{"formula": "HF-modified α-Al2O3(1-102) (12.3 molecules/nm² adsorbed on the bare surface)", "case": "1.22 nm² cell", "xc": "r²SCAN+rVV10", "remark": "a rebuilt layer, which a real surface needn't reach; from a provisional projection", "ICOHP_avg,before of retained O–Al back bonds for surface O that ends up bonded to 1 added H [eV]": -5.10, "final-state average ICOHP of the unbroken back bonds to Al of surface O atoms having 1 added H neighbours [eV]": -4.17}